Calculated properties

Compound & System & Method & Remark & Result \\
\hline
amorphous In-Ga mixed oxide with a molar In-to-Ga ratio of 2:1 & O atom (of a hydroxyl; neighbours Ga at 1.96 Å (which has 5 O), Ga at 2.28 Å (5 O), In at 2.28 Å (6 O); H at 0.990 Å; 0.99 Å from the defect) at interstitial H (charge +1; as a hydroxyl; nearest metals Ga at 2.4 Å, In at 2.6 Å, Ga at 2.7 Å, In at 2.7 Å and Ga at 2.8 Å), convolved with a 1 eV broadening function, energies calibrated on the observed peak of ZnO & LAK with a full core hole on r2SCAN geometries & not checked against measurements; a learned potential made the glass & O K-edge absorption cross section at the 1st of 2 peaks 1.22 Mb; oxygen K-edge photoabsorption cross section at peak 2 of 2 1.38 Mb \\
amorphous In-Zn oxide (In:Zn = 1:3) & O atom (neighbours Zn at 1.85 Å (which has 3 O), Zn at 1.89 Å (4 O), Zn at 1.89 Å (4 O); 3.74 Å from the defect) at an O vacancy (charge 0; the missing O was bonded to 1 In and 3 Zn; nearest metals Zn at 1.8 Å, Zn at 1.9 Å, In at 2.2 Å, Zn at 2.8 Å and Zn at 3.4 Å), 1 eV broadening, energy scale calibrated to ZnO's measured peak & r2SCAN with half a core hole & not checked against measurements; a learned potential made the glass & O K-edge absorption cross section at the 1st of 4 peaks 0.91 Mb; oxygen K-edge photoabsorption cross section at peak 2 of 4 1.26 Mb; peak absorption cross section σ$_{peak}$ at the oxygen K edge (3rd peak out of 4) 0.65 Mb; σ$_{peak}$ (O K-edge, peak 4 of 4) 0.48 Mb \\
amorphous InGaZnO4 of low density (5.24 g/cm³) & O atom (of a hydroxyl; neighbours Zn at 2.00 Å (which has 4 O), Zn at 2.06 Å (4 O), Zn at 2.11 Å (4 O); H at 0.987 Å; 0.99 Å from the defect) at interstitial H (charge +1; as a hydroxyl; nearest metals Zn at 2.4 Å, Zn at 2.4 Å, Zn at 2.7 Å, In at 2.8 Å and Ga at 2.9 Å), 1 eV broadening, energy scale calibrated to ZnO's measured peak & r2SCAN with half a core hole & not checked against measurements; a learned potential made the glass; includes a lasting rearrangement of the glass & X-ray absorption cross section at the single peak of the oxygen K edge 1.48 Mb \\
amorphous In-Ga oxide (In:Ga = 3:1) & O atom (neighbours In at 2.05 Å (which has 5 O), In at 2.08 Å (5 O), In at 2.12 Å (6 O)), defect-free, quenched sample 5, 1 eV broadening, energy scale calibrated to ZnO's measured peak & LAK with a full core hole on r2SCAN geometries & not checked against measurements; a learned potential made the glass & O K-edge absorption cross section at the 1st of 3 peaks 0.94 Mb; oxygen K-edge photoabsorption cross section at peak 2 of 3 0.90 Mb; peak absorption cross section σ$_{peak}$ at the oxygen K edge (3rd peak out of 3) 0.60 Mb \\